formula & system & theory & remark & result \\
\hline
HCOOH adsorbed on amorphous Al2O3 with 7.2 OH per nm² & coverage 0.90 per nm², reacted: split into CHO2 (on Al) and H (on O), 1 O-H bond opened & rev-vdW-DF2//r2SCAN+rVV10 & not checked against measurements; one small patch, and a learned potential made the glass; the surface is metastable, as it has a lower form; other products may be lower & reactive adsorption energy from the gas (negative if exothermic) -1.29 eV \\
CH$_3$OH/Co(0001) adsorption system & - & r2SCAN+rVV10//rev-vdW-DF2 & the same calculation in rev-vdW-DF2 missed its lab check on binding energies & harmonic free energy of adsorption at 10 Pa (200 °C) 0.46 eV; harmonic free energy of adsorption at 10 Pa (300 °C) 0.69 eV; harmonic free energy of adsorption at 10 Pa (400 °C) 0.91 eV \\